First-principles data

* LBGO stillwellite (space group P31, no. 144): DFT (r2SCAN) r2SCAN phonon thermal conductivity in the a direction at 300 K from Boltzmann transport theory 2.66 W m-1 K-1, lattice thermal conductivity along the b axis at 300 K (BTE, r2SCAN) 2.66 W m-1 K-1, κ_L,c(300 K) from DFT (r2SCAN) + phonon BTE 4.83 W m-1 K-1, phonon mean free path at 50% cumulative lattice thermal conductivity at 300 K (BTE, r2SCAN) 31.0 nm, directionally averaged lattice thermal conductivity κ_l at 300 K for a monoisotopic composition (Peierls–Boltzmann equation, r2SCAN) 3.42 W m-1 K-1, τ_4ph⁻¹/τ_tot⁻¹ for heat-carrying modes (r2SCAN-BTE, T = 300 K) 8.8 %
* triclinic Sc4Ti3O12 (space group P-1, no. 2): DFT (r2SCAN) r2SCAN phonon thermal conductivity in the a direction at 300 K from Boltzmann transport theory 3.39 W m-1 K-1, lattice thermal conductivity along the b axis at 300 K (BTE, r2SCAN) 3.15 W m-1 K-1, κ_L,c(300 K) from DFT (r2SCAN) + phonon BTE 2.99 W m-1 K-1, phonon mean free path at 50% cumulative lattice thermal conductivity at 300 K (BTE, r2SCAN) 22.4 nm, directionally averaged lattice thermal conductivity κ_l at 300 K for a monoisotopic composition (Peierls–Boltzmann equation, r2SCAN) 3.26 W m-1 K-1, τ_4ph⁻¹/τ_tot⁻¹ for heat-carrying modes (r2SCAN-BTE, T = 300 K) 10.3 %
* BeGa2GeN4 (space group Pc): DFT (r2SCAN) r2SCAN phonon thermal conductivity in the a direction at 300 K from Boltzmann transport theory 70.18 W m-1 K-1, lattice thermal conductivity along the b axis at 300 K (BTE, r2SCAN) 61.86 W m-1 K-1, κ_L,c(300 K) from DFT (r2SCAN) + phonon BTE 69.42 W m-1 K-1, phonon mean free path at 50% cumulative lattice thermal conductivity at 300 K (BTE, r2SCAN) 284.2 nm, directionally averaged lattice thermal conductivity κ_l at 300 K for a monoisotopic composition (Peierls–Boltzmann equation, r2SCAN) 74.86 W m-1 K-1, τ_4ph⁻¹/τ_tot⁻¹ for heat-carrying modes (r2SCAN-BTE, T = 300 K) 1.7 %
* Cs2K4Pd3C6 (space group C2/m): DFT (r2SCAN) r2SCAN phonon thermal conductivity in the a direction at 300 K from Boltzmann transport theory 0.84 W m-1 K-1, lattice thermal conductivity along the b axis at 300 K (BTE, r2SCAN) 1.05 W m-1 K-1, κ_L,c(300 K) from DFT (r2SCAN) + phonon BTE 9.57 W m-1 K-1, phonon mean free path at 50% cumulative lattice thermal conductivity at 300 K (BTE, r2SCAN) 13.7 nm, directionally averaged lattice thermal conductivity κ_l at 300 K for a monoisotopic composition (Peierls–Boltzmann equation, r2SCAN) 3.99 W m-1 K-1, τ_4ph⁻¹/τ_tot⁻¹ for heat-carrying modes (r2SCAN-BTE, T = 300 K) 14.4 %
* AgCuGa2Te2Se2 (space group C2): r²SCAN+rVV10 r2SCAN phonon thermal conductivity in the a direction at 300 K from Boltzmann transport theory 2.20 W m-1 K-1, lattice thermal conductivity along the b axis at 300 K (BTE, r2SCAN) 1.92 W m-1 K-1, κ_L,c(300 K) from DFT (r2SCAN) + phonon BTE 2.30 W m-1 K-1, phonon mean free path at 50% cumulative lattice thermal conductivity at 300 K (BTE, r2SCAN) 61.5 nm, directionally averaged lattice thermal conductivity κ_l at 300 K for a monoisotopic composition (Peierls–Boltzmann equation, r2SCAN) 2.22 W m-1 K-1, Γ_4ph/Γ_total of heat-carrying phonons (r2SCAN+vdW, 300 K) 20 %
* trigonal SrZnGaSi5As2 (space group P3m1, no. 156): DFT (r2SCAN) (remark: without scattering by electrons; metallic, and in good metals electrons carry most of the heat; the lattice part leaves out scattering by electrons, so may be too high) r2SCAN phonon thermal conductivity in the a direction at 300 K from Boltzmann transport theory 12.48 W m-1 K-1, lattice thermal conductivity along the b axis at 300 K (BTE, r2SCAN) 12.48 W m-1 K-1, κ_L,c(300 K) from DFT (r2SCAN) + phonon BTE 1.05 W m-1 K-1, directionally averaged lattice thermal conductivity κ_l at 300 K for a monoisotopic composition (Peierls–Boltzmann equation, r2SCAN) 9.20 W m-1 K-1, maximum directional lattice thermal conductivity at 300 K from the Boltzmann transport equation with r2SCAN 12.48 W m-1 K-1
* monoclinic YTiO3F (space group C2/m, no. 12): DFT (r2SCAN) r2SCAN phonon thermal conductivity in the a direction at 300 K from Boltzmann transport theory 3.83 W m-1 K-1, lattice thermal conductivity along the b axis at 300 K (BTE, r2SCAN) 6.10 W m-1 K-1, κ_L,c(300 K) from DFT (r2SCAN) + phonon BTE 3.08 W m-1 K-1, phonon mean free path at 50% cumulative lattice thermal conductivity at 300 K (BTE, r2SCAN) 22.3 nm, directionally averaged lattice thermal conductivity κ_l at 300 K for a monoisotopic composition (Peierls–Boltzmann equation, r2SCAN) 4.22 W m-1 K-1, τ_4ph⁻¹/τ_tot⁻¹ for heat-carrying modes (r2SCAN-BTE, T = 300 K) 7.0 %
* Mg2ZnS3 (space group Cc): DFT (r2SCAN) r2SCAN phonon thermal conductivity in the a direction at 300 K from Boltzmann transport theory 13.55 W m-1 K-1, lattice thermal conductivity along the b axis at 300 K (BTE, r2SCAN) 11.67 W m-1 K-1, κ_L,c(300 K) from DFT (r2SCAN) + phonon BTE 13.73 W m-1 K-1, phonon mean free path at 50% cumulative lattice thermal conductivity at 300 K (BTE, r2SCAN) 112.0 nm, directionally averaged lattice thermal conductivity κ_l at 300 K for a monoisotopic composition (Peierls–Boltzmann equation, r2SCAN) 13.34 W m-1 K-1, τ_4ph⁻¹/τ_tot⁻¹ for heat-carrying modes (r2SCAN-BTE, T = 300 K) 7.6 %